Calculated properties

Calculations on a C atom (bonded to 3 C and Y; one of 3 alike) of intact adsorbed Y(MeCp)3 on low-cristobalite SiO2 (101) facet terminated by single silanols at 4.9/nm² (coverage 0.61 per nm²) with PBEsol ΔSCF on r2SCAN+rVV10 geometries (remark: not checked against measurements) yield a core-level C 1s binding-energy shift (relative to C bonded to 3 C and Y in gaseous Y(MeCp)3) of -0.51 eV.